Calculated properties

| Crystal | Symmetry | Case | Method | Theoretical smallest valence-to-conduction band gap at the same k-point [eV] |
|---|---|---|---|---|
| monoclinic Cd₃SSe₂(010) surface | Cc, No. 9 | 6.4 Å film | HSE06 | 2.381 |